Simulation summary

We ran SevenNet-l3i5 (machine-learned potential) on Ge6S2Se3Te [No. 1] (biaxially strained by -3% in the (001) plane) and found that its volume is 23.9 Å³/atom.
We ran r²SCAN+D3(BJ) on CuSnO2 [C2/m] and found that its lattice constant a is 10.67 Å, its lattice constant b is 5.319 Å, its lattice constant c is 5.402 Å, its density is 5.383 g/cm³, its mean distance to the nearest neighbour is 2.004 Å and its β of the conventional cell is 120.4 °.